{"compound": "Ni", "space_group": "Fm-3m", "system": "free-standing 1.84 nm thick (110) film, thickness of 15 atomic planes", "method": "GGA-PBEsol", "remark": "this method missed its lab check on elements' work functions", "work function Φ [eV]": 4.63}